DFT results

Compound; Case; Method; Remark; log10(kf/s⁻¹) with zero-point energy correction at 125 °C; log10(kf/s⁻¹) with zero-point energy correction at 400 °C; log10(k_rev/s⁻¹) with zero-point energy correction at 125 °C; log10(k_rev/s⁻¹) with zero-point energy correction at 400 °C
normally bonded Si-N pair near the polar-face 4H-SiC/nitrided SiO2 interface; 1.2 Å into the 4H-SiC from interface 2, the C face, (000-1), of 4H-SiC against nitrided SiO2, total charge 0, reaction: among the atoms of Si-N + H2O, a step that breaks O-H and forms N-H and Si-O; HISS + transition-state theory with a kT/h prefactor; "one path at one site in one model; a more direct path may be much lower; not checked against measurements"; 7.9; 10.2; 8.9; 10.8